Calculated properties

InTe in R3m, sheet, 1 layer by DFT-HSE06 -> electron affinity 3.53 eV
bromellite (BeO), (11-20) slab, 10.8 Å thin film by r²SCAN+D4 -> electron affinity 0.86 eV [measured: BeO (P63mc): electron affinity = 1.5 eV]
3R-WS2 in No. 160, two-dimensional structure, number of layers: 3 by optB88-vdW (remark: doubtful) -> electron affinity 4.36 eV
ordered Cd0.5Hg0.5Se(11-20) surface in No. 156, 6.5 Å thin film by DFT-PBEsol -> electron affinity 4.30 eV
thortveitite-type Mg2As2O7(110) surface, 10.3 Å thin film by HSE06@PBE (remark: doubtful: the cells may differ in a second way, such as a distortion that only some of them made, so their differences needn't come from the stated change) -> electron affinity 4.00 eV
ilmenite-type LiNbO3 in R-3, (0001) surface, 4.7 Å film by DFT-PBEsol -> electron affinity 2.56 eV [measured: LiNbO3 (R3c): electron affinity = 1.5 eV]
Ag2S(010) surface in No. 63, 13.9 Å thin film by PBE+D3 -> electron affinity 4.48 eV [measured: Ag2S (P21/c): electron affinity = 3.66 eV]
ordered PbS0.5Se0.5(11-20) surface in No. 166, 8.6 Å thin film by DFT-PBEsol -> electron affinity 3.38 eV
Bi4AsTe4Cl in No. 12, two-dimensional structure, number of layers: 2 by RPBE+D3 -> electron affinity 4.55 eV
TiO2, (001) film, about 9 Å thick by DFT-PBE -> electron affinity 3.89 eV
wurtzite BP(10-10) surface, 8.3 Å thin film by HSE06+D3(BJ) -> electron affinity 4.14 eV
GaCuBr4 in No. 10, two-dimensional structure, 1-layer-thick film by DFT-r2SCAN -> electron affinity 4.71 eV
SnSi4C3Ge2(11-20) surface in No. 156, 3.5 Å thin film by PBE+D3(BJ) -> electron affinity 4.22 eV
Ga5PAs2Sb2(11-20) surface in No. 160, 8.2 Å thin film by LAK -> electron affinity 3.86 eV
Pb3SeTe2(110) surface in No. 139, 12.7 Å thin film by AM05 -> electron affinity 3.51 eV
alpha-quartz SiO2(0001) surface in No. 154, 7.3 Å thin film by DFT-HSE06 -> electron affinity 4.33 eV [measured: SiO2 (amorphous): electron affinity = 0.9 eV (300 K, approximate)]
β-GaS, two-dimensional structure, 1-layer-thick film by HSE06@PBE -> electron affinity 3.48 eV
chalcopyrite AgGaS2 in I-42d, (110) surface, 8.0 Å film by PBE+D3(BJ) -> electron affinity 4.17 eV
CdSb(010) surface in No. 61, 12.4 Å thin film by LAK -> electron affinity 3.76 eV
rutile GeO2(110) surface in No. 136, 12.5 Å thin film by AM05 -> electron affinity 6.36 eV
NiPt3S4(110) surface in No. 47, 6.0 Å thin film by DFT-PBE -> electron affinity 5.42 eV
ordered Cd0.5Mg0.5Te(11-20) surface in No. 156, 9.3 Å thin film by DFT-r2SCAN -> electron affinity 3.50 eV
Pd3P2S8 in No. 164, two-dimensional structure, number of layers: 2 by PBE+D3(BJ) -> electron affinity 4.67 eV
γ-AlLiO2(001) surface, 6.3 Å thin film by WC -> electron affinity 2.62 eV
zircon-type HfSiO4(110) surface, 7.0 Å thin film by DFT-PBE -> electron affinity 3.66 eV
BiSbTe3 in No. 160, two-dimensional structure, 1-layer-thick film by r²SCAN+D3(BJ) (remark: doubtful) -> electron affinity 4.14 eV
Zn2BeS2Te(010) surface in No. 44, 5.9 Å thin film by DFT-r2SCAN -> electron affinity 3.80 eV
SnPtS4 in P2/m, sheet, 2 layers by DFT (LDA) -> electron affinity 5.12 eV
wurtzite AlSb(11-20) surface, 6.5 Å thin film by WC -> electron affinity 4.40 eV [measured: AlSb (F-43m): electron affinity = 3.64 eV]
ScAuSSe in No. 156, two-dimensional structure, number of layers: 2 by DFT-HSE06 (remark: doubtful) -> electron affinity 5.13 eV
MoAsF in No. 160, two-dimensional structure, number of layers: 2 by LAK (remark: doubtful) -> electron affinity 4.73 eV
SnSi2Ge3(010) surface in No. 44, hydrogen-terminated film, 18.2 Å thick by HSE06@PBE -> electron affinity 3.39 eV